AcAt3 (0001) (No. 176), thickness t = 7.4 Å | DFT-HSE06 | E_surf: 0.24 J m⁻²
Mg2NiAg (P4/mmm), (110) surface, 19.5 Å film | DFT-HSE06 (remark: doubtful: it includes the strain energy of another functional's geometry) | E_surf: 1.03 J m⁻²
MoNi2Al (110) (No. 123), thickness t = 7.6 Å | DFT (LDA) (remark: doubtful: it includes the strain energy of another functional's geometry) | E_surf: 2.44 J m⁻²
Cu2AsCl (11-20) (No. 156), thickness t = 10.0 Å | BLYP (remark: doubtful: it includes the strain energy of another functional's geometry) | E_surf: -0.17 J m⁻²